First-principles data

- diffusion of the pair of substitutional Cl and a vacancy on N sites along the (11-21) twin boundary in WC-type TaN: r²SCAN (remark: not checked against measurements) ΔE_m ([1-100]) 4.24 eV, ΔE_m ([11-2-6]) 5.80 eV
- interstitial Pd in amorphous Pd80Si20, inserted into the largest voids, then relaxed, average over sites: PBEsol on r²SCAN geometries (remark: the same calculation in r2SCAN missed its lab check; a learned potential made the glass; some hops end in hardly any well; single hops understate the barrier to diffusion) minimum single-hop barrier 1.03 eV
- HfZrO4 (space group Pc), Si on Hf's site next to Ta on Hf's site, polar orthorhombic phase, Hf and Zr in alternate (001) planes, charge +1, C1 symmetry, local vibrational mode: the 3rd highest of 3: PBEsol at r²SCAN's lattice (remark: its lab check passed, but had no case like this; may lie within the host's longitudinal optical band) ω_harm 786 cm-1
- a-Ta2O5 (4.7 OH/nm²), N atom (in C12H29N3Ta; bonded to 2 C and Ta; one of 2 alike) of the adsorbed product of the step O-H* + Ta(NtBu)(NEt2)3 → O-Ta(NtBu)(NEt2)2* + HNEt2, surface concentration Γ = 0.79 nm⁻²: r²SCAN ΔSCF on r²SCAN+rVV10 geometries (remark: its lab check passed, but had no case like this; one small patch, and a learned potential made the glass; the surface is metastable, as it has a lower form; the product may have lower forms) N 1s binding energy (referenced to the vacuum level of the adsorbate-free surface, calibrated to one measured line) 401.77 eV